rhombohedral ScGa3Al2N6 (R3, no. 146), neutral V_Al (site 1 of 2), vs. pure elements, 48 atoms/cell / DFT (r2SCAN) / formation energy 9.49 eV
trigonal RaCa2Sb2 (P-3m1, no. 164) / PET-MAD-S 1.6 (machine-learned potential) (remark: without LO-TO splitting) / highest zone-center phonon frequency 183 cm⁻¹
LaYPS (R3m), neutral S vacancy, 52-atom cell / DFT (PBEsol) / density of states within about 0.4 eV of the Fermi level 0.361 states/eV per atom
monoclinic Pb2As3O6Br (P21/m, no. 11), Sn_As (site 1 of 3), 1 out of 12 / DFT (PBEsol) (remark: doubtful: differences from other cells or methods may come from unequal k-meshes, smearings or other settings) / largest spin moment on one atom 0.124 μB